Calculated properties

Sn(CH3O)Cl3 + CH3OH → Sn(CH3O)2Cl2 + HCl (gas-phase protonolysis)
functional: r²SCAN-D4//ωB97X-D3(BJ)
reaction enthalpy ΔHr (298 K): 51.9 kJ mol⁻¹

MFM capacitor at V = 0 (film: Pca21 HfO2 (001), both electrodes: TiN (111) with Ti termination), 8 cation planes thick, rock-salt TiN strained to fit the film, abrupt single-domain model, polarization counted from cubic fluorite, with 1 O removed for each outermost cation at its top interface, polarized toward the top interface
functional: LDA on r²SCAN+rVV10 geometries
remark: not checked against measurements
out-of-plane electric field in the film (negative when opposite to the polarization): -2.9 MV/cm

CuAl2 in I4/mcm, #140, platinum diffusion via vacancies, initial configuration Pt on Al site plus V(Al), ground-state pair has Pt shifted to the Cu site
functional: r2SCAN
remark: not checked against measurements; activation energies built on it missed their lab check
migration barrier Em (∥ [001]): 0.97 eV
Em (3D), upper bound: 1.01 eV
maximum saddle-point energy of the dopant-moving jumps, with the lowest dopant–vacancy pair as zero: 0.97 eV

amorphous Al2O3 with 7.2×10¹⁴ F atoms/cm², ligand transfer F* + SiBr4 → Br* + SiFBr3, which hands Br to a top Al atom (originally bonded to 2 O and 2 F), 1.11 nm² supercell
functional: HSE06-D3(BJ)//r²SCAN+rVV10
remark: r2SCAN+rVV10 missed its lab check on barriers; one patch of a glass that a learned potential made; the surface is metastable, as it has a lower form
ΔE‡ relative to the adsorbed state: 0.80 eV
energy of the TS referenced to the separated reactants: -0.06 eV
reverse barrier from the adsorbed products: 0.79 eV
largest cumulative energy rise from any state to a later one on the reaction and desorption pathway: 0.80 eV

rock salt MgO, Zr_{Mg}, charge +1, spin 1/2, about D4h symmetry, nucleus: Mg with 6 O at 2.07 to 2.14 Å, 3.02 Å from the atom with the most spin, mean of 4 alike
functional: r²SCAN on HSE06 geometries
CQ(²⁵Mg): 1.31 MHz
Voronoi spin population of the atom: 0.008 electrons

low-density a-InGaZnO4 model with ρ = 5.24 g·cm⁻³, O atom (neighbours Ga at 1.82 Å (which has 4 O), Zn at 1.88 Å (4 O), In at 2.16 Å (5 O)), melt-quench model no. 7, without defects, 1 eV smearing, energy calibration from the experimental ZnO peak position
functional: LAK with a full core hole on r²SCAN geometries
remark: not checked against measurements; a learned potential made the glass
O K-edge σ_abs at peak 1 of 4: 1.21 Mb
peak absorption cross section at the oxygen K edge (2nd peak out of 4): 0.53 Mb
photoabsorption cross-section σ at the 3rd of 4 O K-edge peaks: 0.81 Mb
O K-edge NEXAFS peak height (absolute cross section, 4th of 4 peaks): 0.40 Mb

Al(CH3)3 adsorbed on Mo(110) precovered with 4.5 N(CH3)2 per nm², 1.12 nm² cell
functional: optB88-vdW//rev-vdW-DF2
remark: the same calculation in rev-vdW-DF2 missed its lab check on clean surfaces
E_ads (negative if bound): -0.61 eV

gaseous WEtF5, name: ethylpentafluorotungsten
functional: binary-encounter-Bethe (BEB) theory on G0W0 levels//ωB97X-D3(BJ)
remark: not checked against measurements
electron-impact TICS at 12 eV: 0.0544 Å²
electron-impact TICS at 15 eV: 0.483 Å²
electron-impact TICS at 20 eV: 3.03 Å²
electron-impact TICS at 30 eV: 7.98 Å²
electron-impact TICS at 50 eV: 12.9 Å²
electron-impact TICS at 70 eV: 14.8 Å²

wurtzite AlN in P63mc, #186, Au_{Al}, charge +2, spin 1, about C3v symmetry, nucleus: N with 3 Al at 1.96 Å and 1 Au at 2.07 Å, 3.21 Å from the atom with the most spin
functional: PBEsol on HSE06 geometries
isotropic part of the nitrogen-14 hyperfine tensor: 0.87 MHz
¹⁴N anisotropic hyperfine constant b (A∥ = a + 2b): -0.89 MHz
e²Qq/h (¹⁴N): 5.41 MHz
Voronoi spin population of the atom: 0.057 electrons

antipolar o-Hf0.5Zr0.5O2 (Pbca) with 6.25% Ba cation substitution compensated by 3.12% vacancies on the O sublattice, epitaxially strained to the (001) plane of the polar phase at 0% biaxial strain, in its own lowest-energy orientation, single Hf15Zr15Ba2O62 SQS
functional: r²SCAN+rVV10
volume per cation site: 34.12 Å³
average in-plane normal stress, (σ1 + σ2)/2, tension positive: 1.4 GPa

intermediate species in the vapor-phase ligand exchange of MoH(O)2Cl with AlH3 producing MoH2(O)2 and AlH2Cl, singlet, containing the reactant's Mo–Cl bond and the product's Mo–H bond but no other reacting bond
functional: PW6B95-D3(BJ)//ωB97X-D3(BJ)
remark: not checked against measurements
H_rel (298 K, separated reactants as zero): -167.6 kJ mol⁻¹

aqueous cleavage of the Si-Si bond of Si(OH)3-SiH2PH2 (a cluster model of phosphorus-doped silicon) by OH⁻, extra explicit waters: 3, etchant: 1 M, mechanism: associative
functional: PBE0-D3(BJ)/SMD//B3LYP-D4
remark: this method missed its lab check
Gibbs free energy of the reactant complex relative to the separated reactants at 25 °C: -20.0 kJ mol⁻¹
ΔG‡(TS1) vs. separated reactants (Si–O formation + H transfer, 25 °C): 39.8 kJ mol⁻¹
relative Gibbs energy of intermediate 1 (adduct, 25 °C, separated reactants = 0): 19.3 kJ mol⁻¹
free energy of intermediate 2, with the bond cleaved and a new group on the centre, relative to the isolated reactants at 25 °C: -21.7 kJ mol⁻¹
G(TS3, H transfer) − G(isolated reactants) at 25 °C: -12.7 kJ mol⁻¹
G_rel of the product complex (25 °C, reference: infinitely separated reactants): -99.1 kJ mol⁻¹

gas-phase dissociative electron attachment e⁻ + AsMe2(OSiMe3) → AsMe2 + OSiMe3⁻
functional: r²SCAN-D4//ωB97X-D3(BJ)
remark: not checked against measurements
thermochemical threshold at 0 K: 0.76 eV

HfZrO4 in Pc, #7, Ga_{Hf}–H_{i}, polar orthorhombic phase, Hf and Zr in alternate (001) planes, charge +1, spin 1/2, about C1 symmetry, nucleus: O with 2 Hf at 2.10 to 2.18 Å, 1 Zr at 2.25 Å and 1 O at 2.27 Å, 2.27 Å from the atom with the most spin
functional: r²SCAN on HSE06 geometries
remark: a lower, rearranged state exists
¹⁷O nuclear quadrupole coupling e²Qq/h: -5.13 MHz
Voronoi spin population of the atom: 0.380 electrons

OH-terminated m-HfO2(-111) (terminal OH: 2.3 nm⁻², bridging OH: 2.3 nm⁻²), surface O atom (bonded to 3 Hf, and to Co of the adsorbate; 1.3 Å below the adsorbate-free surface's top heavy atom) beside the adsorbed product of the step O-H* + CoCp2 → O-Co(C5H5)* + CpH, surface coverage 0.76 nm⁻²
functional: HSE06 ΔSCF on r²SCAN+rVV10 geometries
remark: its lab check passed, but had no case like this; the product may have lower forms; less sure, as electrons probably drifted into a level that the hole pulls down
EB(O 1s) (adsorbate-free surface E_vac = 0, calibrated to one experimental line): 535.23 eV
O 1s chemical shift referenced to the substrate's own O 1s line: 0.04 eV

zinc blende GaSb in F-43m, #216, Co_{Ga}, -1 charge state with 3 unpaired e⁻
functional: r2SCAN
Co off-centering distance d_off: 0.02 Å